When neutral O_i in intermetallic Y5Ag2In [I4/mcm] (32-atom cell) is calculated with DFT (PBEsol), the near-Fermi-level density of states (DOS, window half-width ≈ 0.4 eV) is 1.147 states/eV per atom. We ran DFT-LDA on Co_Al in Cu2Sb-type manganese aluminum germanide [P4/nmm] (25% Co) and found that its near-Fermi-level density of states (DOS, window half-width ≈ 0.4 eV) is 0.724 states/eV per atom, its spin polarisation of the electronic states near the Fermi level is -24.10 %, its total spin moment ms of the cell is 7.903 μ_B and its largest local spin magnetic moment μ_spin is 1.688 μ_B. When A15 Mo3Si [Pm-3n] is calculated with HSE12s, the near-Fermi-level density of states (DOS, window half-width ≈ 0.4 eV) is 0.387 states/eV per atom. We ran OFR2 on neutral Nb_W in ordered NbW0.5Mo0.5 [P4/mmm] (32-atom cell) and found that its near-Fermi-level density of states (DOS, window half-width ≈ 0.4 eV) is 0.727 states/eV per atom. When As_Sn (9-fold site) in intermetallic Ca2NiSn2 [C2/m] (1 in 12) is calculated with DFT (PBEsol), the near-Fermi-level density of states (DOS, window half-width ≈ 0.4 eV) is 0.511 states/eV per atom. When Ca5Ag [C2/m] is calculated with HSE06 hybrid DFT, the near-Fermi-level density of states (DOS, window half-width ≈ 0.4 eV) is 0.832 states/eV per atom. We ran r2SCAN meta-GGA on Cu2SnTe3 (copper tin telluride) [Cm] and found that its near-Fermi-level density of states (DOS, window half-width ≈ 0.4 eV) is 0.169 states/eV per atom. When neutral Mn_Ti in Ti2MnTe6 (titanium manganese telluride) [P-3m1] (36-atom cell) is calculated with rVV10, the near-Fermi-level density of states (DOS, window half-width ≈ 0.4 eV) is 0.620 states/eV per atom, the spin polarisation of the electronic states near the Fermi level is -1.21 %, the total spin moment ms of the cell is 14.53 μ_B and the largest local spin magnetic moment μ_spin is 3.212 μ_B. When neutral Co_Pt (5-fold site) in Ca2CoPt3Si4 (calcium cobalt platinum silicide) [P-4m2] (30-atom cell) is calculated with DFT (PBEsol), the near-Fermi-level density of states (DOS, window half-width ≈ 0.4 eV) is 0.514 states/eV per atom, the spin polarisation of the electronic states near the Fermi level is 4.57 % and the largest local spin magnetic moment μ_spin is 0.428 μ_B. When Sb_Nb in intermetallic NbAu2 [P6/mmm] (25% Sb) is calculated with BLYP, the near-Fermi-level density of states (DOS, window half-width ≈ 0.4 eV) is 0.628 states/eV per atom. When Sc2SnAs (scandium tin arsenide) [R-3m] is calculated with optB88-vdW, the near-Fermi-level density of states (DOS, window half-width ≈ 0.4 eV) is 0.393 states/eV per atom. We ran DFT (PBEsol) on intermetallic La3Ru2Sn7 [P2/m] and found that its near-Fermi-level density of states (DOS, window half-width ≈ 0.4 eV) is 0.635 states/eV per atom. When Hf_Y (14-fold site) in intermetallic MgY4Rh5 [P4/mmm] (1 in 16) is calculated with r²SCAN+SOC, the near-Fermi-level density of states (DOS, window half-width ≈ 0.4 eV) is 0.406 states/eV per atom. We ran r²SCAN+rVV10 on neutral Va_Cu in intermetallic Pt2CuAl2 [P4/mbm] (30-atom cell) and found that its near-Fermi-level density of states (DOS, window half-width ≈ 0.4 eV) is 0.225 states/eV per atom. We ran DFT (PBEsol) on Ge_In (site 3 of 3) in intermetallic Ca2In8Ga [Cmmm] (1 in 24) and found that its near-Fermi-level density of states (DOS, window half-width ≈ 0.4 eV) is 0.446 states/eV per atom. We ran DFT-LDA on HfVGe [Fmmm] and found that its near-Fermi-level density of states (DOS, window half-width ≈ 0.4 eV) is 0.600 states/eV per atom. We ran r2SCAN meta-GGA on a neutral Sn-on-Ga antisite (4-fold site) in Ca2Au4Ga3Sn [P-4m2] (30-atom cell) and found that its near-Fermi-level density of states (DOS, window half-width ≈ 0.4 eV) is 0.376 states/eV per atom. When Mo_Y in YB4 (yttrium tetraboride) [P4/mbm] (1 in 8) is calculated with DFT (PBEsol), the near-Fermi-level density of states (DOS, window half-width ≈ 0.4 eV) is 0.164 states/eV per atom. When Ta_U in KU2Se6 (potassium uranium selenide) [Immm] (25% Ta) is calculated with BEEF-vdW, the near-Fermi-level density of states (DOS, window half-width ≈ 0.4 eV) is 0.802 states/eV per atom, the spin polarisation of the electronic states near the Fermi level is 81.67 %, the total spin moment ms of the cell is 6.598 μ_B and the largest local spin magnetic moment μ_spin is 2.127 μ_B. When a neutral Ba vacancy in BaMgZn2Ga2 [P-3m1] (24-atom cell) is calculated with HSE06 hybrid DFT, the near-Fermi-level density of states (DOS, window half-width ≈ 0.4 eV) is 0.359 states/eV per atom. We ran AM05 on AgGeSiP3 [Cm] and found that its near-Fermi-level density of states (DOS, window half-width ≈ 0.4 eV) is 0.137 states/eV per atom. When YbCoNiSi2 (ytterbium cobalt nickel silicide) [F222] is calculated with AM05 (remark: doubtful), the near-Fermi-level density of states (DOS, window half-width ≈ 0.4 eV) is 0.636 states/eV per atom. We ran DFT (PBEsol) on Ga7AlN5As3 [Cm] (remark: doubtful: it relaxed to a cell whose proportions differ from the given one's by over 8%) and found that its near-Fermi-level density of states (DOS, window half-width ≈ 0.4 eV) is 0.120 states/eV per atom. When Bi_Sb in Pd2InSb (palladium indium antimonide) [P-6m2] (1 in 8) is calculated with HSEsol, the near-Fermi-level density of states (DOS, window half-width ≈ 0.4 eV) is 0.386 states/eV per atom. When SrMgRh2Ge2 [P4mm] is calculated with DFT (PBEsol), the near-Fermi-level density of states (DOS, window half-width ≈ 0.4 eV) is 0.404 states/eV per atom. We ran HSE12s on neutral Zn_i in intermetallic LaScZn2 [P4/mmm] (32-atom cell) and found that its near-Fermi-level density of states (DOS, window half-width ≈ 0.4 eV) is 0.633 states/eV per atom. When intermetallic ZrPd14In [P4/mmm] is calculated with AM05, the near-Fermi-level density of states (DOS, window half-width ≈ 0.4 eV) is 1.097 states/eV per atom. We ran HSE06 hybrid DFT on neutral C_i in intermetallic Nb6PdGa [Pm-3] (32-atom cell) and found that its near-Fermi-level density of states (DOS, window half-width ≈ 0.4 eV) is 0.840 states/eV per atom. We ran MVS on SrMg2Ag2Sn2 [R-3m] and found that its near-Fermi-level density of states (DOS, window half-width ≈ 0.4 eV) is 0.222 states/eV per atom. When intermetallic Nb6ZrV2Cr3 [Cmmm] is calculated with HSE06 hybrid DFT, the near-Fermi-level density of states (DOS, window half-width ≈ 0.4 eV) is 0.911 states/eV per atom and the energy of mixing ΔE_mix (reference states: Nb2VCr and Nb2ZrCr, both in space group P4/mmm) is 49.53 meV/atom. We ran BEEF-vdW on Zr2NiAu3Al2 [P3m1] and found that its near-Fermi-level density of states (DOS, window half-width ≈ 0.4 eV) is 0.519 states/eV per atom. When neutral Va_Ta in TaMo2Si6 (tantalum molybdenum silicide) [C222] (36-atom cell) is calculated with r2SCAN meta-GGA, the near-Fermi-level density of states (DOS, window half-width ≈ 0.4 eV) is 0.299 states/eV per atom.